formula	case	functional	remark	energy of the molecule beside the bond before it reacts (relative to the free gas and the empty glass) [eV]
amorphous SiBCN with 8 at.% H (Si28B24N54C8H10 model)	reaction B-N + NH3 → B-NH2 + H-N of one molecule with one B-N bond, at one reaction site screened for a low transition-state energy, with a 1.48 Å bond, first shell of attacked B: 2 N and 1 C, of leaving N: 2 B and 1 Si at 102° and 112° from that bond	rev-vdW-DF2 on r²SCAN+rVV10 geometries	not checked against measurements; the glass is a bond-switching model; this glass's gap and easiest reactions may be those of defects	-0.50
amorphous silicon oxyfluoride (SiOF) whose F atomic fraction is 7% (represented by Si36F8O68)	reaction Si-F + HF → Si-F + HF of one molecule with one Si-F bond, for one representative 1.58 Å bond, attacked Si with Si–F 1.58 Å and Si–O 1.60, 1.61 and 1.61 Å, leaving F bonded to 1 Si	r²SCAN on r²SCAN+rVV10 geometries	not checked against measurements; the glass is a bond-switching model	-0.29
vitreous MgSiO3	reaction Si-O + H2O → Si-OH + H-O of one molecule with one Si-O bond, for one 1.55 Å Si–O bond chosen for a low-energy transition state, attacked Si bonded to 4 O, leaving O bonded to 1 Si and 1 Mg with a bond angle of 151°	r²SCAN on r²SCAN+rVV10 geometries	not checked against measurements; a learned potential made the glass; other bonds change too; the search is unsure in glasses with a metal	-0.35
amorphous Si2N2O	reaction Si-O + H2 → Si-H + H-O of one molecule with one Si-O bond, at one 1.64 Å bond picked as typical, with the attacked Si bonded to 1 O and 3 N, and the leaving O to 2 Si at an angle of 157° to the bond	PBE0-D3(BJ) on r²SCAN+rVV10 geometries	not checked against measurements; a learned potential made the glass	0.01
organosilicate glass (SiCOH) with 25% of its bridges as Si-CH2-Si (Si32C16O48H32 model)	reaction Si-O + HF → Si-F + H-O of one molecule with one Si-O bond, one bond chosen as representative, 1.63 Å long, coordination 4 O at the attacked Si and 2 Si at the leaving O, angle at that O 144°	PBE0-D3(BJ) on r²SCAN+rVV10 geometries	not checked against measurements; the glass is a bond-switching model	-0.45
amorphous Al2O3	reaction Al-O + HCl → Al-Cl + H-O of one molecule with one Al-O bond, at one 1.77 Å bond picked for a low transition state, with the attacked Al bonded to 4 O, and the leaving O to 3 Al at angles of 91° and 138° to the bond	r²SCAN on r²SCAN+rVV10 geometries	not checked against measurements; a learned potential made the glass; other bonds change too; the search is unsure in glasses with a metal	0.81
hydrogenated amorphous silicon carbonitride (SiCN:H) with 39% H (modelled as Si36N22C28H54)	reaction Si-C + HF → Si-F + H-C of one molecule with one Si-C bond, at one 1.89 Å bond picked as typical, with the attacked Si bonded to 3 N and 1 C, and the leaving C to 2 H and 2 Si at angles of 107°, 110° and 115° to the bond	r²SCAN+rVV10	not checked against measurements; the glass is a bond-switching model	-0.41
vitreous GeO2	reaction Ge-O + H2O → Ge-OH + H-O of one molecule with one Ge-O bond, one bond selected for low TS and product energies, r = 1.77 Å, CN(attacked Ge) = 4 O, CN(leaving O) = 2 Ge, angle at the leaving atom 114°	PBE0-D3(BJ) on r²SCAN+rVV10 geometries	not checked against measurements; a learned potential made the glass	-0.43